Calculated properties

compound	case	functional	remark	⁹¹Zr Fermi contact term A_iso [MHz]
monoclinic zirconia	Zr-site vacancy (V_Zr), charge -3, spin 1/2, about C1 symmetry, nucleus: Zr with 7 O at 2.04 to 2.29 Å, 2.06 Å from the atom with the most spin	DD-PBE0 on HSE06 geometries	this charge is never the stable one; the isotropic part is numerically unsure by about 3 MHz; the isotropic part lacks core polarization	10.7